{"compound": "ordered Ta1.5Nb1.5Mo", "space_group": "R-3m", "method": "HSE12+SOC", "near-Fermi-level density of states (DOS, window half-width ≈ 0.4 eV) [states/eV per atom]": 0.873, "E_mix (ref. Ta3Mo5 and Ta3Nb5, both Im-3m) [meV/atom]": 39.05}
{"compound": "SrMg4Pd2", "space_group": "P4_2/mnm", "system": "neutral magnesium-site vacancy (V_Mg), supercell size: 28 atoms", "method": "GGA-PBEsol", "near-Fermi-level density of states (DOS, window half-width ≈ 0.4 eV) [states/eV per atom]": 0.433}
{"compound": "CrPt2Ni", "space_group": "I-4m2", "system": "cobalt incorporated on the nickel sublattice (Co_Ni), substitution level 1/8", "method": "r²SCAN", "near-Fermi-level density of states (DOS, window half-width ≈ 0.4 eV) [states/eV per atom]": 0.994, "near-E_F spin polarization [%]": -11.88, "cell spin magnetic moment [μB]": 4.954, "maximum spin magnetic moment on a single atom [μB]": 3.032}
{"compound": "Ru2CoNiAl4", "space_group": "P4/mmm", "system": "neutral cobalt-site vacancy (V_Co), supercell size: 32 atoms", "method": "GGA-PBEsol", "remark": "doubtful: the average over energy may be far from the value at the Fermi level itself, and can even change the other way", "near-Fermi-level density of states (DOS, window half-width ≈ 0.4 eV) [states/eV per atom]": 0.340}
{"compound": "HgBiAs", "space_group": "P3m1", "system": "neutral Bi-on-As antisite, 27-atom cell", "method": "MVS", "near-Fermi-level density of states (DOS, window half-width ≈ 0.4 eV) [states/eV per atom]": 0.237}
{"compound": "PdCu6Zn", "space_group": "P-6m2", "system": "tin incorporated on the zinc sublattice (Sn_Zn), substitution level 1/6", "method": "HISS", "near-Fermi-level density of states (DOS, window half-width ≈ 0.4 eV) [states/eV per atom]": 0.223}
{"compound": "Sr2MgIn2", "space_group": "P4/mbm", "method": "r²SCAN", "near-Fermi-level density of states (DOS, window half-width ≈ 0.4 eV) [states/eV per atom]": 0.743}
{"compound": "HfTa3N6", "space_group": "P21/m", "system": "neutral N vacancy (site 5 of 6), 40-atom cell", "method": "r²SCAN", "near-Fermi-level density of states (DOS, window half-width ≈ 0.4 eV) [states/eV per atom]": 0.206}
{"compound": "Sc2AsTe", "space_group": "P6_3/mmc", "method": "HSEsol", "near-Fermi-level density of states (DOS, window half-width ≈ 0.4 eV) [states/eV per atom]": 0.392}
{"compound": "ScMnAsO", "space_group": "P4/nmm", "method": "DFT-LDA", "near-Fermi-level density of states (DOS, window half-width ≈ 0.4 eV) [states/eV per atom]": 0.427, "near-E_F spin polarization [%]": -15.45, "maximum spin magnetic moment on a single atom [μB]": 1.576}
{"compound": "D019 PuGa3", "system": "aluminum incorporated on the gallium sublattice (Al_Ga), substitution level 1/18", "method": "r²SCAN", "remark": "not the ground state", "near-Fermi-level density of states (DOS, window half-width ≈ 0.4 eV) [states/eV per atom]": 0.741, "near-E_F spin polarization [%]": 52.27, "cell spin magnetic moment [μB]": 30.62, "maximum spin magnetic moment on a single atom [μB]": 5.013}
{"compound": "NiBi", "space_group": "Cmcm", "system": "iron incorporated on the nickel sublattice (Fe_Ni), substitution level 1/12", "method": "optB88-vdW", "near-Fermi-level density of states (DOS, window half-width ≈ 0.4 eV) [states/eV per atom]": 0.712, "near-E_F spin polarization [%]": -13.10, "cell spin magnetic moment [μB]": 2.685, "maximum spin magnetic moment on a single atom [μB]": 2.386}
{"compound": "Mg6Ir", "space_group": "Cmcm", "method": "SG4", "near-Fermi-level density of states (DOS, window half-width ≈ 0.4 eV) [states/eV per atom]": 0.454}
{"compound": "PtCu3Zn4", "space_group": "Pmma", "system": "neutral carbon interstitial (C_i), supercell size: 32 atoms", "method": "SG4", "near-Fermi-level density of states (DOS, window half-width ≈ 0.4 eV) [states/eV per atom]": 0.283}
{"compound": "Ti2AlC MAX phase", "system": "yttrium incorporated on the titanium sublattice (Y_Ti), substitution level 1/16", "method": "optB88-vdW", "near-Fermi-level density of states (DOS, window half-width ≈ 0.4 eV) [states/eV per atom]": 0.465}
{"compound": "FeMnAl2", "space_group": "P4/mmm", "method": "GGA-PBEsol", "near-Fermi-level density of states (DOS, window half-width ≈ 0.4 eV) [states/eV per atom]": 0.896, "near-E_F spin polarization [%]": -44.43, "maximum spin magnetic moment on a single atom [μB]": 2.174}
{"compound": "La8SbP3Te4", "space_group": "R-3m", "system": "As substituting for P, 1 in 6", "method": "GGA-PBEsol", "near-Fermi-level density of states (DOS, window half-width ≈ 0.4 eV) [states/eV per atom]": 0.427}
{"compound": "LuLaO2", "space_group": "R-3m", "system": "neutral lanthanum-site vacancy (V_La), supercell size: 28 atoms", "method": "DFT-LDA", "near-Fermi-level density of states (DOS, window half-width ≈ 0.4 eV) [states/eV per atom]": 0.303}
{"compound": "Ca2Cu3ZnGa4", "space_group": "P-4m2", "system": "neutral Ga vacancy (site 1 of 3), 30-atom cell", "method": "GGA-PBEsol", "near-Fermi-level density of states (DOS, window half-width ≈ 0.4 eV) [states/eV per atom]": 0.444}
{"compound": "Ba2MgZn3Ga4", "space_group": "C222", "system": "cobalt incorporated on the zinc sublattice (Co_Zn) (5-fold site), substitution level 1/9", "method": "GGA-PBEsol", "near-Fermi-level density of states (DOS, window half-width ≈ 0.4 eV) [states/eV per atom]": 0.601}
{"compound": "BaIr2PdGa4", "space_group": "R-3m", "system": "neutral Ga vacancy (10-fold site), 32-atom cell", "method": "r²SCAN+SOC", "near-Fermi-level density of states (DOS, window half-width ≈ 0.4 eV) [states/eV per atom]": 0.401}
{"compound": "Sc6In2O", "space_group": "Fm-3m", "system": "cadmium incorporated on the indium sublattice (Cd_In), substitution level 1/8", "method": "HISS", "near-Fermi-level density of states (DOS, window half-width ≈ 0.4 eV) [states/eV per atom]": 0.838}
{"compound": "PdNiCuGa", "space_group": "I-4m2", "system": "tin incorporated on the gallium sublattice (Sn_Ga), substitution level 1/8", "method": "HSEsol", "near-Fermi-level density of states (DOS, window half-width ≈ 0.4 eV) [states/eV per atom]": 0.224}
{"compound": "Ir2CoPt", "space_group": "P4mm", "method": "r²SCAN", "near-Fermi-level density of states (DOS, window half-width ≈ 0.4 eV) [states/eV per atom]": 1.003, "near-E_F spin polarization [%]": -17.11, "maximum spin magnetic moment on a single atom [μB]": 1.924}